Computed values

NbTaLu2O8 [P2]; PBE; computed widest gap near the Fermi level: 3.629 eV; computed gap between filled and empty levels: 3.629 eV